Calculated properties

Compound	Space group	Case	Theory	Remark	Result
hafnon (HfSiO<sub>4</sub>)	-	silicon-silicon pair (Si<sub>Hf</sub>–Si<sub>Hf</sub>), charge +3, spin 3/2, about C1 symmetry, nucleus: O with 1 Si at 1.70 Å and 1 Hf at 2.36 Å, with the most spin	PBEsol on HSE06 geometries	-	¹⁷O Fermi contact term -6.78 MHz; A<sub>dip</sub>(¹⁷O) (A∥ = A<sub>iso</sub> + 2A_dip) -29.1 MHz; ¹⁷O nuclear quadrupole coupling e²Qq/h -8.95 MHz; spin-up minus spin-down electron count in the atom's Voronoi cell 0.694 electrons
polar orthorhombic HfO<sub>2</sub>	Pca2<sub>1</sub>	carbon-tantalum pair (C<sub>O</sub>–Ta<sub>Hf</sub>), charge 0, spin 1/2, on the O site with 3 Hf at a mean 2.10 Å, about C1 symmetry, nucleus: O with 2 Hf at 2.05 to 2.16 Å and 1 Ta at 2.11 Å, 2.69 Å from the atom with the most spin	PBEsol on HSE06 geometries	this charge is never the stable one; the electron may be partly the host's own	¹⁷O Fermi contact term -6.87 MHz; A<sub>dip</sub>(¹⁷O) (A∥ = A<sub>iso</sub> + 2A_dip) -7.45 MHz; ¹⁷O nuclear quadrupole coupling e²Qq/h 1.90 MHz; spin-up minus spin-down electron count in the atom's Voronoi cell 0.047 electrons
α-Al2O3	R-3c	Os on Al's site, charge +1, spin 1, about C1 symmetry, nucleus: O with 3 Al at 1.85 to 2.00 Å and 1 Os at 1.99 Å, 1.99 Å from the atom with the most spin	PBEsol on HSE06 geometries	not fully relaxed	¹⁷O Fermi contact term -1.49 MHz; A<sub>dip</sub>(¹⁷O) (A∥ = A<sub>iso</sub> + 2A_dip) -5.25 MHz; spin-up minus spin-down electron count in the atom's Voronoi cell 0.073 electrons
monoclinic ZrO<sub>2</sub>	P2<sub>1</sub>/c	calcium atom occupying a zirconium lattice site, charge -1, spin 1/2, about C1 symmetry, nucleus: O with 3 Zr at 2.05 to 2.22 Å, 2.68 Å from the atom with the most spin	r2SCAN on HSE06 geometries	this charge is never the stable one; in a test radical the isotropic part was over 25% off the all-electron value	¹⁷O Fermi contact term -15.3 MHz; A<sub>dip</sub>(¹⁷O) (A∥ = A<sub>iso</sub> + 2A_dip) -12.6 MHz
ordered Hf<sub>0.5</sub>Zr<sub>0.5</sub>O<sub>2</sub>	Pc	tungsten-hydrogen pair (W<sub>Hf</sub>–H<sub>i</sub>), polar orthorhombic phase, Hf and Zr in alternate (001) planes, charge -1, spin 1, about C1 symmetry, nucleus: O with 1 Hf at 2.03 Å and 2 Zr at 2.03 to 2.13 Å, 2.93 Å from the atom with the most spin	DD-PBE0 on HSE06 geometries	-	¹⁷O Fermi contact term -6.05 MHz; A<sub>dip</sub>(¹⁷O) (A∥ = A<sub>iso</sub> + 2A_dip) -0.77 MHz; ¹⁷O nuclear quadrupole coupling e²Qq/h 0.85 MHz; spin-up minus spin-down electron count in the atom's Voronoi cell 0.016 electrons
periclase (MgO)	-	boron-titanium pair (B<sub>Mg</sub>–Ti<sub>Mg</sub>), charge +2, spin 1/2, about C1 symmetry, nucleus: O with 1 Ti at 1.97 Å and 4 Mg at 2.03 to 2.12 Å, 1.97 Å from the atom with the most spin	PBEsol on HSE06 geometries	-	¹⁷O Fermi contact term 2.92 MHz; A<sub>dip</sub>(¹⁷O) (A∥ = A<sub>iso</sub> + 2A_dip) -0.98 MHz; ¹⁷O nuclear quadrupole coupling e²Qq/h 0.96 MHz; spin-up minus spin-down electron count in the atom's Voronoi cell 0.001 electrons